Computed values

Crystal, Space group, Theory, Remark, Mixing enthalpy with respect to Cmc21 GaAlS3 and Cmc21 GaAlTe3 [meV/atom]
AlGaS2Te, Cmc21, MACE-MPA-0+D3(BJ) (machine-learned potential), doubtful: the cell and its end members may not have kept one structure, 56.19
Al2Ga2STe5, Cm, rSCAN, doubtful: it includes the strain energy of another functional's geometry, 35.82